{"compound": "V4NiS8 (20-1)", "space_group": "C2/m, monoclinic", "system": "top layer a half-occupied layer of Ni, then S, 2 S, S and 3 V, from the bulk band edges", "method": "r2SCAN", "electron affinity χ [eV]": 5.18}
{"compound": "GaSe2", "space_group": "P-1", "method": "HSE06", "calculated energy band gap of an isolated layer [eV]": 1.72}
{"compound": "ZnBe2Se3", "space_group": "Cc", "system": "Se on Zn's site", "method": "r2SCAN with HSE06 band edges", "photoluminescence linewidth at 300 K for recombination of a valence-band hole with the defect in charge state -1 [eV]": 0.56}
{"compound": "Bi4GeSe7", "space_group": "P-3m1, trigonal", "system": "Bi vacancy defect, site 2d at 1/3 2/3 0.15, in the growth that favours it most", "method": "r2SCAN+rVV10 with HSE06 band edges", "remark": "By its imaginary polar vibration the perfect crystal would distort at 0 K, and these numbers are for the undistorted form", "defect formation energy at mid-gap [eV]": 0.67}
{"compound": "B1 PbTe", "system": "Sb substituting for Te, in the growth that favours it most", "method": "r2SCAN+rVV10 with HSE06 band edges", "defect formation energy at mid-gap [eV]": 0.13}
{"compound": "Sn2MnBa3O9 (10-10)", "space_group": "P-3m1, trigonal", "system": "top layer a half-occupied layer of O, then BaMnO, from the bulk band edges", "method": "r2SCAN+U", "valence band maximum below the vacuum level [eV]": 6.02}
{"compound": "Cd(CH4N2S)2(SCN)2·2H2O", "space_group": "P-1, triclinic", "system": "H vacancy defect, site 2i at 0.07 0.38 0.34", "method": "r2SCAN+rVV10 with HSE06 band edges", "remark": "further charges may be stable", "transition level ε(+/0) measured from the VBM [eV]": 0.42, "transition level ε(+/0) measured down from the CBM [eV]": 4.31, "transition level ε(0/-) measured from the VBM [eV]": 1.46, "transition level ε(0/-) measured down from the CBM [eV]": 3.27}
{"compound": "V4BaO9 (10-1)", "space_group": "P2/c, monoclinic", "system": "top layer O, then O", "method": "r2SCAN+U", "surface energy [J m⁻²]": 0.94}
{"compound": "ZnBa2Si2O7", "space_group": "C2/c, monoclinic", "system": "Al substituting for Si, in the growth that favours it most", "method": "r2SCAN with HSE06 band edges", "remark": "further charges may be stable", "defect formation energy at the valence band maximum (q = +1) [eV]": 1.94, "defect formation energy at the valence band maximum (q = 0) [eV]": 1.68, "defect formation energy at the valence band maximum (q = -1) [eV]": 3.28}
{"compound": "NbRuP", "space_group": "Pnma", "system": "(100) surface, ending in Nb over Ru", "method": "r2SCAN", "surface relaxation Δz of the outer Nb atoms (relative to the slab center, outward positive) [angstrom]": -0.35}
{"compound": "Sc1.5In0.5O3", "space_group": "Ia-3, cubic", "system": "chemically disordered alloy", "method": "r2SCAN", "ΔHf [eV per atom]": -3.34}
{"compound": "Mn2CaSr4O6S2", "space_group": "P-4m2, tetragonal", "system": "neutral Mn vacancy defect, Mn-rich", "method": "r2SCAN", "formation energy without structural relaxation [eV]": 6.91, "net moment change [μB]": -7}
{"compound": "SrGeTeO6", "space_group": "P312, trigonal", "system": "O vacancy defect", "method": "r2SCAN with HSE06 band edges", "remark": "further charges may be stable", "zero-phonon line energy E_ZPL for capture of an electron by the defect with charge +1 [eV]": 2.67, "reorganisation energy λ for electron capture by a centre of charge +1 [eV]": 1.39, "average phonon energy ⟨ħω⟩ for electron trapping at a defect of charge +1 [meV]": 56, "lower bound on the HR factor for electron capture at charge +1": 24.6, "configuration-coordinate crossing-point barrier for electron capture by the +1 charge state [eV]": 0.30, "luminescence peak if a centre of charge +1 captures an electron radiatively [eV]": 1.28}
{"compound": "Co2CrAl", "space_group": "Fm-3m", "system": "(110) surface, ending in Co2CrAl over Co2CrAl", "method": "r2SCAN", "work function φ [eV]": 4.70}
{"compound": "CaBe2Ge2-type Ir2YSi2", "system": "neutral Y vacancy defect, Y-rich", "method": "r2SCAN", "energy of formation [eV]": 4.46}
{"compound": "Sc2ZnS4 thiospinel (110)", "system": "top layer a half-occupied layer of ScS2, then ZnScS2, from the bulk band edges", "method": "HSE06", "electron affinity χ [eV]": 5.11}